Task: estimate the r2SCAN result for an O atom (bonded to 3 In and 1 Zn; 3.20 Å from the defect) at an O vacancy with one H 4.4 Å away (charge -1; as H on metal; the missing O was bonded to 2 In and 2 Zn; the metals nearest to the vacant site are In at 1.8 Å, In at 2.0 Å, Zn at 2.2 Å, Zn at 3.2 Å and In at 3.5 Å) in amorphous In-Zn oxide (In:Zn = 2:1) (remark: not checked against measurements; a learned potential made the glass; the structure isn't a minimum in HSE06; it may ionize in a larger cell; metals trap two of the electrons, and in HSE06 such forms are almost never as stable as charge +1; without the cell's charged background, about 0.2 eV higher per unit of positive charge; with the core hole its sign may differ).
Answer: initial-state O 1s core-level shift (CLS) from the mean O binding energy in the defect-free film -0.27 eV and O 1s BE shift (initial state only, same atom, defective minus pristine) -0.34 eV

Q: What does r2SCAN give for an O atom (bonded to 2 Ga and 1 Zn; to 3 Ga without the defect; 4.00 Å from the defect) at an O vacancy (charge 0; the missing O was bonded to 1 In, 1 Ga and 1 Zn; nearest metals In at 2.3 Å, Zn at 2.3 Å, Ga at 2.6 Å, Ga at 2.6 Å and Zn at 3.2 Å) in amorphous In-Ga-Zn-O (In:Ga:Zn = 1:4:1) (remark: not checked against measurements; a learned potential made the glass; it may ionize in a larger cell; includes a lasting rearrangement of the glass; with the core hole its sign may differ)?
A: The initial-state O 1s core-level shift (CLS) from the mean O binding energy in the defect-free film is -0.07 eV and the O 1s BE shift (initial state only, same atom, defective minus pristine) is -0.14 eV.

Task: estimate the r2SCAN result for an O atom (bonded to 1 In, 1 Ga and 1 Zn; 3.52 Å from the defect) at interstitial H (charge -1; as a hydroxyl; nearest metals In at 2.7 Å, In at 2.7 Å, In at 2.7 Å, In at 2.8 Å and Ga at 3.1 Å) in amorphous In-Ga-Zn oxide (In:Ga:Zn = 3:1:1) (remark: not checked against measurements; a learned potential made the glass; metals trap two of the electrons, and in HSE06 such forms are almost never as stable as charge +1; includes a lasting rearrangement of the glass; without the cell's charged background, about 0.2 eV higher per unit of positive charge; with the core hole its sign may differ).
Answer: initial-state O 1s core-level shift (CLS) from the mean O binding energy in the defect-free film -0.05 eV and O 1s BE shift (initial state only, same atom, defective minus pristine) 0.04 eV

Task: estimate the r2SCAN result for an O atom (bonded to 2 In and 1 Ga; 2.99 Å from the defect) at an O vacancy holding one H (charge -1; as H on metal; the missing O was bonded to 1 In, 1 Ga and 2 Zn; nearest metals Ga at 1.8 Å, Zn at 2.1 Å, In at 2.4 Å, Zn at 2.7 Å and Ga at 3.2 Å) in amorphous In-Ga-Zn oxide (In:Ga:Zn = 3:2:1) (remark: not checked against measurements; a learned potential made the glass; it may ionize in a larger cell; metals trap two of the electrons, and in HSE06 such forms are almost never as stable as charge +1; without the cell's charged background, about 0.2 eV higher per unit of positive charge; with the core hole its sign may differ).
Answer: initial-state O 1s core-level shift (CLS) from the mean O binding energy in the defect-free film -0.17 eV and O 1s BE shift (initial state only, same atom, defective minus pristine) 0.31 eV

Task: estimate the r2SCAN result for an O atom (bonded to 3 In; 2.73 Å from the defect) at an O vacancy (charge +2; the missing O was bonded to 2 In, 1 Ga and 1 Zn; nearest metals In at 2.3 Å, Zn at 2.3 Å, In at 2.9 Å, Ga at 2.9 Å and Ga at 3.4 Å) in amorphous In-Ga-Zn oxide (In:Ga:Zn = 2:3:1) (remark: not checked against measurements; a learned potential made the glass; without the cell's charged background, about 0.2 eV higher per unit of positive charge; with the core hole its sign may differ).
Answer: initial-state O 1s core-level shift (CLS) from the mean O binding energy in the defect-free film -0.29 eV and O 1s BE shift (initial state only, same atom, defective minus pristine) 0.15 eV

Q: What does r2SCAN give for an O atom (bonded to 3 In and 1 Zn; 2.43 Å from the defect) at an O vacancy with one H 2.9 Å away (charge -1; as H on metal; the missing O was bonded to 1 In and 3 Zn; the metals nearest to the vacant site are Zn at 1.5 Å, Zn at 1.6 Å, Zn at 1.9 Å, In at 2.7 Å and In at 2.9 Å) in amorphous indium-zinc oxide (1:2 In:Zn) (remark: not checked against measurements; a learned potential made the glass; metals trap two of the electrons, and in HSE06 such forms are almost never as stable as charge +1; without the cell's charged background, about 0.2 eV higher per unit of positive charge; with the core hole its sign may differ)?
A: The initial-state O 1s core-level shift (CLS) from the mean O binding energy in the defect-free film is -0.44 eV and the O 1s BE shift (initial state only, same atom, defective minus pristine) is -0.02 eV.

Task: estimate the r2SCAN result for an O atom (bonded to 2 Ga and 1 Zn; 2.86 Å from the defect) at an O vacancy with one H 2.4 Å away (charge -1; as H on metal; the missing O was bonded to 1 Ga and 2 Zn; the metals nearest to the vacant site are Zn at 1.5 Å, Ga at 1.6 Å, Zn at 1.6 Å, Zn at 3.5 Å and Ga at 3.6 Å) in reduced-density amorphous InGaZnO4 (ρ = 5.24 g cm⁻³) (remark: not checked against measurements; a learned potential made the glass; metals trap two of the electrons, and in HSE06 such forms are almost never as stable as charge +1; without the cell's charged background, about 0.2 eV higher per unit of positive charge; with the core hole its sign may differ).
Answer: initial-state O 1s core-level shift (CLS) from the mean O binding energy in the defect-free film -0.64 eV and O 1s BE shift (initial state only, same atom, defective minus pristine) -0.09 eV

Q: What does r2SCAN give for an O atom (neighbours Zn at 1.91 Å (which has 4 O), Zn at 1.93 Å (4 O), In at 2.15 Å (4 O); 3.33 Å from the defect) at an O vacancy holding one H (charge -1; as H on metal; the missing O was bonded to 3 In and 1 Zn; nearest metals In at 1.6 Å, In at 2.0 Å, Zn at 2.3 Å, In at 2.7 Å and In at 3.6 Å) in amorphous indium-zinc oxide (1:3 In:Zn) (remark: not checked against measurements; a learned potential made the glass; it may ionize in a larger cell; metals trap two of the electrons, and in HSE06 such forms are almost never as stable as charge +1; without the cell's charged background, about 0.2 eV higher per unit of positive charge; with the core hole its sign may differ)?
A: The initial-state O 1s core-level shift (CLS) from the mean O binding energy in the defect-free film is -1.15 eV and the O 1s BE shift (initial state only, same atom, defective minus pristine) is -0.86 eV.

Q: What does r2SCAN give for an O atom (neighbours Zn at 1.99 Å (which has 4 O), In at 2.10 Å (6 O), In at 2.11 Å (6 O), In at 2.21 Å (4 O); 2.76 Å from the defect) at an O vacancy holding one H (charge -1; as H on metal; the missing O was bonded to 4 In; nearest metals In at 2.0 Å, In at 2.0 Å, In at 2.5 Å, In at 2.5 Å and Zn at 3.4 Å) in amorphous In-Ga-Zn-O (In:Ga:Zn = 10:1:1) (remark: not checked against measurements; a learned potential made the glass; it may ionize in a larger cell; metals trap two of the electrons, and in HSE06 such forms are almost never as stable as charge +1; without the cell's charged background, about 0.2 eV higher per unit of positive charge; with the core hole its sign may differ)?
A: The initial-state O 1s core-level shift (CLS) from the mean O binding energy in the defect-free film is -0.14 eV and the O 1s BE shift (initial state only, same atom, defective minus pristine) is -0.50 eV.

Q: What does r2SCAN give for an O atom (bonded to 3 Ga; 2.72 Å from the defect) at an O vacancy (charge 0; the missing O was bonded to 4 Ga; nearest metals Ga at 1.9 Å, Ga at 1.9 Å, Ga at 2.4 Å, Ga at 2.8 Å and Ga at 3.1 Å) in amorphous indium-gallium oxide (1:5 In:Ga) (remark: not checked against measurements; a learned potential made the glass; includes a lasting rearrangement of the glass; with the core hole its sign may differ)?
A: The initial-state O 1s core-level shift (CLS) from the mean O binding energy in the defect-free film is 0.35 eV and the O 1s BE shift (initial state only, same atom, defective minus pristine) is 0.17 eV.

Q: What does r2SCAN give for an O atom (bonded to 2 In and 1 Ga; to 3 In and 1 Ga without the defect; 2.44 Å from the defect) at an O vacancy (charge 0; the missing O was bonded to 2 In, 1 Ga and 1 Zn; nearest metals Zn at 1.7 Å, Ga at 2.0 Å, In at 2.4 Å, In at 2.6 Å and Ga at 3.2 Å) in amorphous In-Ga-Zn-O (In:Ga:Zn = 4:1:1) (remark: not checked against measurements; a learned potential made the glass; with the core hole its sign may differ)?
A: The initial-state O 1s core-level shift (CLS) from the mean O binding energy in the defect-free film is -0.14 eV and the O 1s BE shift (initial state only, same atom, defective minus pristine) is -0.40 eV.

Q: What does r2SCAN give for an O atom (bonded to 3 In; 3.07 Å from the defect) at an O vacancy holding one H (charge -1; as H on metal; the missing O was bonded to 1 In, 1 Ga and 2 Zn; nearest metals Ga at 1.7 Å, Zn at 1.9 Å, Zn at 1.9 Å, In at 2.6 Å and Ga at 3.2 Å) in amorphous In-Ga-Zn-O (In:Ga:Zn = 4:2:3) (remark: not checked against measurements; a learned potential made the glass; metals trap two of the electrons, and in HSE06 such forms are almost never as stable as charge +1; without the cell's charged background, about 0.2 eV higher per unit of positive charge; with the core hole its sign may differ)?
A: The initial-state O 1s core-level shift (CLS) from the mean O binding energy in the defect-free film is -0.07 eV and the O 1s BE shift (initial state only, same atom, defective minus pristine) is 0.18 eV.

Q: What does r2SCAN give for an O atom (bonded to 2 In and 1 Ga; 2.68 Å from the defect) at an O vacancy holding one H (charge -1; as H on metal; the missing O was bonded to 1 In and 2 Ga; nearest metals Ga at 1.7 Å, In at 2.0 Å, Ga at 3.0 Å, Ga at 3.5 Å and Ga at 3.5 Å) in amorphous In-Ga oxide (In:Ga = 1:1) (remark: not checked against measurements; a learned potential made the glass; it may ionize in a larger cell; metals trap two of the electrons, and in HSE06 such forms are almost never as stable as charge +1; includes a lasting rearrangement of the glass; without the cell's charged background, about 0.2 eV higher per unit of positive charge; with the core hole its sign may differ)?
A: The initial-state O 1s core-level shift (CLS) from the mean O binding energy in the defect-free film is 0.32 eV and the O 1s BE shift (initial state only, same atom, defective minus pristine) is 0.31 eV.

Task: estimate the r2SCAN result for an O atom (bonded to 4 Zn; 3.36 Å from the defect) at an O vacancy with one H 4.0 Å away (charge -1; as H on metal; the missing O was bonded to 4 Zn; the metals nearest to the vacant site are In at 1.9 Å, Zn at 2.0 Å, Zn at 2.0 Å, Zn at 2.0 Å and In at 3.2 Å) in amorphous indium-zinc oxide (1:5 In:Zn) (remark: not checked against measurements; a learned potential made the glass; it may ionize in a larger cell; metals trap two of the electrons, and in HSE06 such forms are almost never as stable as charge +1; without the cell's charged background, about 0.2 eV higher per unit of positive charge; with the core hole its sign may differ).
Answer: initial-state O 1s core-level shift (CLS) from the mean O binding energy in the defect-free film -0.16 eV and O 1s BE shift (initial state only, same atom, defective minus pristine) -0.15 eV

Task: estimate the r2SCAN result for an O atom (bonded to 1 In and 2 Ga; 3.60 Å from the defect) at an O vacancy (charge +2; the missing O was bonded to 2 In and 2 Ga; nearest metals Ga at 2.0 Å, Ga at 2.1 Å, In at 2.6 Å, In at 2.7 Å and In at 3.6 Å) in amorphous indium-gallium oxide (3:1 In:Ga) (remark: not checked against measurements; a learned potential made the glass; without the cell's charged background, about 0.2 eV higher per unit of positive charge; with the core hole its sign may differ).
Answer: initial-state O 1s core-level shift (CLS) from the mean O binding energy in the defect-free film 0.03 eV and O 1s BE shift (initial state only, same atom, defective minus pristine) -0.40 eV

Task: estimate the r2SCAN result for an O atom (bonded to 1 In and 3 Zn; 3.35 Å from the defect) at an O vacancy (charge 0; the missing O was bonded to 1 In and 2 Zn; nearest metals Zn at 1.2 Å, In at 1.8 Å, Zn at 2.5 Å, Zn at 3.3 Å and Zn at 3.3 Å) in amorphous In-Ga-Zn-O (In:Ga:Zn = 2:1:3) (remark: not checked against measurements; a learned potential made the glass; with the core hole its sign may differ).
Answer: initial-state O 1s core-level shift (CLS) from the mean O binding energy in the defect-free film -0.12 eV and O 1s BE shift (initial state only, same atom, defective minus pristine) 0.01 eV

Q: What does r2SCAN give for an O atom (bonded to 3 In and 1 Ga; 3.84 Å from the defect) at an O vacancy (charge +2; the missing O was bonded to 3 In; nearest metals In at 2.2 Å, In at 2.3 Å, In at 2.5 Å, In at 3.4 Å and In at 3.4 Å) in amorphous indium-gallium oxide (2:1 In:Ga) (remark: not checked against measurements; a learned potential made the glass; without the cell's charged background, about 0.2 eV higher per unit of positive charge; with the core hole its sign may differ)?
A: The initial-state O 1s core-level shift (CLS) from the mean O binding energy in the defect-free film is 0.33 eV and the O 1s BE shift (initial state only, same atom, defective minus pristine) is 0.31 eV.

Q: What does r2SCAN give for an O atom (bonded to 2 In and 1 Zn; 3.63 Å from the defect) at interstitial H (charge +1; as a hydroxyl; nearest metals Zn at 2.4 Å, Zn at 2.5 Å, Zn at 2.5 Å, In at 2.6 Å and In at 3.0 Å) in amorphous In-Ga-Zn-O (In:Ga:Zn = 2:1:2) (remark: not checked against measurements; a learned potential made the glass; includes a lasting rearrangement of the glass; without the cell's charged background, about 0.2 eV higher per unit of positive charge; with the core hole its sign may differ)?
A: The initial-state O 1s core-level shift (CLS) from the mean O binding energy in the defect-free film is -0.43 eV and the O 1s BE shift (initial state only, same atom, defective minus pristine) is -0.20 eV.

Task: estimate the r2SCAN result for an O atom (bonded to 1 Ga and 3 Zn; 3.46 Å from the defect) at an O vacancy with one H 2.2 Å away (charge -1; as H on metal; the missing O was bonded to 1 Ga and 3 Zn; the metals nearest to the vacant site are Ga at 1.5 Å, Zn at 1.7 Å, Zn at 1.8 Å, Zn at 2.0 Å and Ga at 3.3 Å) in amorphous Ga-Zn oxide (Ga:Zn = 1:1) (remark: not checked against measurements; a learned potential made the glass; metals trap two of the electrons; without the cell's charged background, about 0.2 eV higher per unit of positive charge; with the core hole its sign may differ).
Answer: initial-state O 1s core-level shift (CLS) from the mean O binding energy in the defect-free film 0.19 eV and O 1s BE shift (initial state only, same atom, defective minus pristine) 0.04 eV

Q: What does r2SCAN give for an O atom (bonded to 2 Ga and 1 Zn; 2.63 Å from the defect) at an O vacancy holding two H (charge 0; as two H on metals; the missing O was bonded to 3 Ga; nearest metals Ga at 1.7 Å, Ga at 1.9 Å, Ga at 2.1 Å, Zn at 2.9 Å and Ga at 3.0 Å) in amorphous gallium-zinc oxide (5:1 Ga:Zn) (remark: not checked against measurements; a learned potential made the glass; with the core hole its sign may differ)?
A: The initial-state O 1s core-level shift (CLS) from the mean O binding energy in the defect-free film is 0.14 eV and the O 1s BE shift (initial state only, same atom, defective minus pristine) is -0.19 eV.

Q: What does r2SCAN give for an O atom (bonded to 2 In, 1 Ga and 1 Zn; 3.42 Å from the defect) at an O vacancy with one H 3.8 Å away (charge -1; as H on metal; the missing O was bonded to 3 Ga; the metals nearest to the vacant site are Ga at 1.4 Å, In at 2.1 Å, Zn at 2.4 Å, Ga at 3.3 Å and Ga at 3.4 Å) in amorphous In-Ga-Zn-O (In:Ga:Zn = 1:3:2) (remark: not checked against measurements; a learned potential made the glass; metals trap two of the electrons, and in HSE06 such forms are almost never as stable as charge +1; without the cell's charged background, about 0.2 eV higher per unit of positive charge; with the core hole its sign may differ)?
A: The initial-state O 1s core-level shift (CLS) from the mean O binding energy in the defect-free film is 0.24 eV and the O 1s BE shift (initial state only, same atom, defective minus pristine) is -0.14 eV.

Q: What does r2SCAN give for an O atom (bonded to 1 Ga and 2 Zn; 2.66 Å from the defect) at an O vacancy holding one H (charge +1; as H on metal; the missing O was bonded to 2 Ga and 1 Zn; nearest metals Ga at 1.6 Å, Zn at 2.4 Å, Ga at 2.4 Å, Ga at 3.1 Å and Ga at 3.1 Å) in amorphous gallium-zinc oxide (2:1 Ga:Zn) (remark: not checked against measurements; a learned potential made the glass; without the cell's charged background, about 0.2 eV higher per unit of positive charge; with the core hole its sign may differ)?
A: The initial-state O 1s core-level shift (CLS) from the mean O binding energy in the defect-free film is -1.18 eV and the O 1s BE shift (initial state only, same atom, defective minus pristine) is 0.20 eV.

Task: estimate the r2SCAN result for an O atom (bonded to 2 In and 2 Zn; 3.42 Å from the defect) at an O vacancy holding one H (charge -1; as H on metal; the missing O was bonded to 1 In, 1 Ga and 2 Zn; nearest metals Ga at 2.0 Å, Zn at 2.1 Å, Zn at 2.1 Å, In at 2.5 Å and Ga at 3.3 Å) in amorphous In-Ga-Zn-O (In:Ga:Zn = 3:1:2) (remark: not checked against measurements; a learned potential made the glass; it may ionize in a larger cell; metals trap two of the electrons, and in HSE06 such forms are almost never as stable as charge +1; without the cell's charged background, about 0.2 eV higher per unit of positive charge; with the core hole its sign may differ).
Answer: initial-state O 1s core-level shift (CLS) from the mean O binding energy in the defect-free film 0.53 eV and O 1s BE shift (initial state only, same atom, defective minus pristine) -0.13 eV

Q: What does r2SCAN give for an O atom (neighbours Ga at 1.84 Å (which has 4 O), Zn at 1.91 Å (4 O), In at 2.15 Å (5 O)) in amorphous In-Ga-Zn-O (In:Ga:Zn = 1:2:1) (defect-free, melt-quenched sample 6) (remark: not checked against measurements; a learned potential made the glass)?
A: The initial-state O 1s core-level shift (CLS) from the mean O binding energy in the defect-free film is 0.06 eV.